The band of the Si-O stretch of OH bonded to Ga and Si (mixed with the motion of the slab's own bonds; one mode per cell) at the reacting site after the step O-H* + GaMe3 → O-GaMe2* + CH4 on α-cristobalite SiO2(101) with 4.9 single silanols per nm² (1.6 nm² cell) was studied in PBEsol (remark: not checked against measurements; the product may have lower forms), where its infrared intensity (per cell, field normal to the surface) equals 44 km/mol. the gas-phase protolysis ScCp3 + HCl → ScCp2Cl + CpH was studied in ωB97X-D3(BJ), where its reaction entropy at 298 K and 1 bar equals 61.9 J/(mol K) and its zero-point contribution to the reaction enthalpy equals 7.4 kJ/mol. MoOCl4 adsorbed on clean Si(100)-(2×2), primitive cell, buckled dimers (molecular adsorption, coverage 0.85 nm⁻²) was studied in r²SCAN+rVV10 (remark: this method missed its lab check; partly dissociated, with a bond stretched by over 18%; at best metastable, as a reacted form is lower in r2SCAN+rVV10), where its adsorption energy (negative if bound) equals -4.75 eV. CH3C(CH2)CH2 adsorbed on the Cu(111) surface was studied in rev-vdW-DF2, where its shortest bond from adsorbate C to surface Cu equals 2.11 Å and its longest C-C bond length within the adsorbate equals 1.51 Å. Within ωB97M-V//ωB97X-D3(BJ), the gas-phase silylation CoCp2 + SiH4 → Co(SiH3)Cp + CpH (remark: not checked against measurements) is found to have a reaction enthalpy at 298 K of 137.2 kJ/mol, a Gibbs energy of reaction at 100 °C and 1 bar of 112.2 kJ/mol, a Gibbs energy of reaction at 200 °C and 1 bar of 105.6 kJ/mol, a Gibbs energy of reaction at 300 °C and 1 bar of 99.2 kJ/mol and a Gibbs energy of reaction at 400 °C and 1 bar of 92.8 kJ/mol. the reaction SiCH3* + H* → CH4* + Si* on Ni-terminated δ-Ni2Si(100) (axes b < a < c) was studied in harmonic transition-state theory on RPBE//rev-vdW-DF2, where its log10 of the forward rate constant in s⁻¹ (200 °C, per site at unit coverages) equals -8.5, its log10 of the forward rate constant in s⁻¹ (300 °C, per site at unit coverages) equals -4.8 and its log10 of the forward rate constant in s⁻¹ (400 °C, per site at unit coverages) equals -2.1. ruthenium atom replacing aluminum at the Σ3 [1-10](112) symmetric tilt grain boundary in IrAl of CsCl type (0.88 nm² per solute atom) was studied in r2SCAN (remark: not checked against measurements), where its Rice-Wang change in the work of separation per solute atom (negative if embrittling) (solute at its most stable site on either fracture surface) equals 0.07 eV, its change in the work of separation per area (solute at its most stable site on either fracture surface) equals 0.01 J/m² and its free-surface segregation energy from a substitutional site in bulk IrAl (negative if bound) (solute at its most stable site on either fracture surface) equals -1.21 eV. Lu-doped rocksalt AlN with 16.7% of the cation sites substituted (fully relaxed Al40Lu8N48 supercell, one special quasi-random structure) was studied in r²SCAN+rVV10 (remark: not checked against measurements), where its lattice constant a equals 4.188 Å. the gas-phase reaction AlMe2(OMe) → AlMe2 + OMe was studied in PBE0-D3(BJ), where its Al-O distance to the leaving ligand in the reactant equals 1.696 Å, its total Wiberg-Mayer bond order to the leaving ligand equals 0.81, its relaxed force constant of the bond that breaks equals 389 N/m, its Bader charge on the leaving ligand in the reactant equals -0.85 e and its electronic dissociation energy to unrelaxed fragments equals 480 kJ/mol. an isolated pair of neutral Fe and Bi atoms (lowest electronic state found, relative to the separate atoms) was studied in scalar-relativistic MP2 (remark: not checked against measurements; lacks spin-orbit coupling, which matters here; less sure, as one determinant describes the pair poorly), where its interaction energy (1.5 Å apart) equals 22.65 eV. Within r2SCAN, a complex of a tin-for-gallium substitution and the hydrogen interstitial in GaAs (gallium(III) arsenide) (charge 0, C3v symmetry, local vibrational mode: the highest of 2, mainly a stretch of Sn-H) is found to have an isotope shift of the harmonic wavenumber (D in place of the defect's H) of -422.1 cm-1 and a harmonic H/D wavenumber ratio (D in place of the defect's H) of 1.410. Within PBEsol, PtCd (P4/mmm) (r2SCAN structure) is found to have a mean Fermi velocity of 11.4 ×10⁵ m/s. Within r²SCAN on r²SCAN+rVV10 geometries, a Co atom (in C6H5CoO; bonded to 6 C, and to 3 W of the surface) of reacted CoCp(CO)2 (split into C6H5CoO (on W) and CO (on W)) on adsorbate-free W (110) facet (adsorbed at a surface density of 0.88 × 10¹⁴ per cm²) (remark: other products may be lower) is found to have a Bader charge of Co (ground state) of 0.17 e, a Bader charge of Co (with the core hole, counting its charge) of 0.12 e and an adsorbate's gain of Bader electrons with the core hole (which overstates the charge transfer) of 0.99. An In atom (bonded to 6 O; to 5 O without the defect; 3.64 Å from the defect) at interstitial H (charge -1; as a hydroxyl; nearest metals Zn at 2.5 Å, Ga at 2.5 Å, In at 2.6 Å, In at 2.7 Å and Zn at 3.0 Å) in underdense amorphous InGaZnO4 of density 5.24 g/cm³ was studied in HSE06 on r²SCAN geometries (remark: such values missed their lab check, which had only other elements; a learned potential made the glass; metals trap two of the electrons, and in HSE06 such forms are almost never as stable as charge +1; includes a lasting rearrangement of the glass; the sign means little, as η is near 1), where its quadrupole coupling C_Q of ¹¹⁵In equals -205 MHz. Within PBE0-D3(BJ)//ωB97X-D3(BJ), the gas-phase dissociative ionization e⁻ + SnO(OH) → SnO + OH⁺ + 2 e⁻ (remark: not checked against measurements) is found to have a thermochemical threshold energy at 0 K of 14.95 eV. Within harmonic transition-state theory on optB88-vdW//rev-vdW-DF2, CH3NH* → CH2NH* + H* on the Si-terminated TaSi2(10-12) surface (remark: the same calculation in rev-vdW-DF2 missed its lab check on barriers; the surface itself rearranges) is found to have a log10 of the backward rate constant in s⁻¹ (300 °C, per site at unit coverages) of 2.1. Within rev-vdW-DF2, the reaction CH3CH2CH2* → CH3CHCH2* + H* on Mo(111) is found to have a C-H distance in the transition state (breaking bond) of 1.57 Å, a magnitude of the transition state's imaginary frequency (rigid slab) of 841 cm-1, a net Bader charge on the adsorbate in the transition state of -0.61 e and a zero-point correction to the forward barrier of -0.13 eV. A manganese-for-gallium substitution in GaN (gallium(III) nitride) (overall spin moment 4 μB when the defect charge is 0, 5 μB when it is -1) was studied in r2SCAN (remark: such values missed their lab check), where its relaxation energy (charge 0, from the geometry of charge -1) equals 0.57 eV, its Huang Rhys factor (charge 0, from the geometry of charge -1) equals 9.4, its effective phonon energy (charge 0, along the 0/-1 configuration coordinate) equals 55 meV, its relaxation energy (charge -1, from the geometry of charge 0) equals 0.62 eV, its Huang Rhys factor (charge -1, from the geometry of charge 0) equals 11 and its effective phonon energy (charge -1, along the 0/-1 configuration coordinate) equals 53 meV. Within HSE06 on r²SCAN+rVV10 geometries, polar orthorhombic ZrO2 containing Ce on 6.25% of the cation sites in a planar arrangement, adjacent cation planes normal to the b axis being filled in turn (uniform switching with interconversion of polar and spacer layers, Zr30Ce2O64 supercell, no external stress) (remark: not checked against measurements) is found to have a switching barrier of 32.6 meV per formula unit. Si-O bond cleavage in Si(OH)2F-OH by HF in aqueous solution (3 additional explicit waters, etchant concentration 1 mol/L, associative mechanism, alternative to the lowest-energy path located) was studied in LC-ωPBE-D3(BJ)/SMD//B3LYP-D4 (remark: this method missed its lab check), where its Gibbs energy barrier at 25 °C (largest rise from the reactants or any minimum reached first) equals 46.6 kJ/mol. Within r²SCAN + Landauer transport, the Σ31 (651)[-111] symmetric tilt grain boundary in CsCl-type RhAl (remark: this method missed its lab check on pure metals' clean boundaries) is found to have a specific resistance of 2.81 fΩ m², a mean electron reflection probability of 54.0 % and a Landauer conductance per area of 0.1921 ×10¹⁵ S/m². Within rev-vdW-DF2, a bilayer van der Waals heterostructure of PtSe2 on ZrS2 in the antiparallel AbC BaC configuration (stacking order: bottom → top, anions: uppercase, in-plane lattices: strained to match) (remark: not checked against measurements) is found to have an electrostatic potential step (vacuum above minus below) of -84.3 mV, an interlayer shear mode of rigid layers of 13.2 cm-1 and an interlayer breathing mode of rigid layers of 30.7 cm-1. Within LAK on r²SCAN geometries, a Zn atom (bonded to 4 O; 3.38 Å from the defect) at an O vacancy holding one H (charge +1; as H on metal; the missing O was bonded to 2 In, 1 Ga and 1 Zn; nearest metals In at 2.1 Å, In at 2.3 Å, Ga at 2.3 Å, Zn at 3.0 Å and Zn at 3.4 Å) in amorphous indium gallium zinc oxide with an atomic ratio of In:Ga:Zn = 2:1:3 (remark: such values missed their lab check; a learned potential made the glass) is found to have a quadrupole coupling C_Q of ⁶⁷Zn of 21.8 MHz. Within r2SCAN, heavily lanthanum-doped β-Ga2O3 (C2/m) with dopants occupying 8.33% of the gallium sites (3.2×10²¹ atoms/cm³) (ordered neutral dopants, site CN = 6 (O neighbors), undoped-host lattice (r2SCAN), w/o SOC) (remark: not checked against measurements) is found to have a shift on doping of the lowest level into which the valence band edge splits of -0.067 eV, a spectral weight of the lowest level into which the valence band edge splits of 68 %, a shift on doping of the second-lowest level into which the valence band edge splits of 0.024 eV and a spectral weight of the second-lowest level into which the valence band edge splits of 7 %. A phosphorus-for-arsenic substitution in InAs (indium(III) arsenide) (neutral charge state) was studied in PBEsol (partly with r²SCAN force constants) + T-matrix (remark: not checked against measurements; the host's gap nearly or wholly closes in this functional), where its resonant phonon-scattering frequency equals 2.2 THz. Within RPBE//rev-vdW-DF2, CH3Cl(ads) on Si-terminated MoSi2(112), tetragonal phase (remark: the same calculation in rev-vdW-DF2 missed its lab check) is found to have an adsorption energy (negative if bound) of 0.07 eV and a formation energy (against CH4(g), HCl(g) and H2(g)) of 1.00 eV. The reaction H(g) + F* → HF(g) (abstraction by a radical) at a surface C atom on (000-1)-oriented 4H-SiC with an otherwise H-saturated surface (hydrogen attached to an adjacent carbon atom, in-plane cell area 0.98 nm²) was studied in r²SCAN+rVV10 (remark: its k-points omit Γ, so the gap may be too wide), where its highest occupied level of the slab (before the step, relative to vacuum) equals -4.59 eV, its lowest unoccupied level of the slab (before the step, relative to vacuum) equals -1.41 eV and its highest occupied level of the slab (after the step, with any gaseous product gone, relative to vacuum) equals -4.28 eV. the reactant-side complex on the gas-phase potential energy surface for MoO2Br2 + Si(NH2)4 → MoO(OSi(NH2)3)(NH2)Br2 (singlet; second reactant: a molecular model of an amino group; surface modeled: silicon nitride) was studied in PW6B95-D3(BJ)//ωB97X-D3(BJ) (remark: not checked against measurements), where its enthalpy at 298 K relative to the separated reactants equals -106.7 kJ/mol. Within HSE06, an O atom (bonded to 2 Si at 1.59 to 1.65 Å with an angle of 164°; 1.6 Å from the defect's centre; 0.4 Å into the amorphous SiO2 from the interface) at a Si dangling bond (backed by two Si and one O) (charge +1; 1.0 Å into the Si0.75Ge0.25 from the interface) in a stack of SiO2/strained-Si0.75Ge0.25(001) (in-plane lattice constant of Si) (remark: one small model of the interface; the alloy is an ordered stand-in) is found to have an intrinsic-atomic-orbital (IAO) charge of O (ground state) of -0.86 e. Within PBEsol ΔSCF on HSE06 geometries, an O atom (bonded to 2 Ge at 1.74 to 1.75 Å with an angle of 132°; 5.0 Å into the amorphous GeO2 from the interface) in a stack of nitrided GeO2/Ge(001) (remark: atoms' shifts narrowly missed their lab check; one small model of the interface) is found to have a core-level O 1s binding-energy shift (relative to the mean line inside the amorphous GeO2) of 0.04 eV, an initial-state part of the O 1s shift (relative to the mean line inside the amorphous GeO2) of -0.01 eV and a final-state (screening) part of the O 1s shift (relative to the mean line inside the amorphous GeO2) of 0.05 eV. The band of the Ge-Si stretch of SiH bonded to two Cl and Ge (one mode per cell) at the reacting site after the step SiH2Cl2(g) → SiHCl2* + H* (at two bonded surface atoms (bare Ge and bare Ge)) on otherwise H-covered Ge(110) (1.4 nm² cell) was studied in PBEsol (remark: not checked against measurements; the product may have lower forms), where its infrared intensity (per cell, field normal to the surface) equals 0.3 km/mol. Within HSE06, a molybdenum-for-hafnium substitution in monoclinic hafnium dioxide (charge -3, spin 1/2, about C1 symmetry, nucleus: Hf with 7 O at 2.04 to 2.26 Å, 3.82 Å from the atom with the most spin) (remark: hardly checked against measurements for such a metal; this charge is never the stable one; the isotropic part lacks core polarization) is found to have a principal ¹⁷⁷Hf hyperfine value (smallest in size) of 7.80 MHz, a principal ¹⁷⁷Hf hyperfine value (middle in size) of 7.97 MHz and a principal ¹⁷⁷Hf hyperfine value (largest in size) of 9.17 MHz.